Simulation summary

Crystal; System; Theory; r_Ta–Cl (breaking bond) [angstrom]; Ta-Cl Mayer bond order (breaking bond); r_H–O (breaking bond) [angstrom]; H-O Mayer bond order (breaking bond); Bond-forming Ta···O distance [angstrom]; BO_Mayer(Ta–O) of the forming bond
TS for gas-phase protolytic ligand exchange between TaCl5 and CH3C(O)OH forming Ta(CH3C(O)O)Cl4 with release of HCl; S = 0 pathway; ωB97X-D3(BJ); 2.82; 0.33; 4.04; 0.00; 1.89; 1.11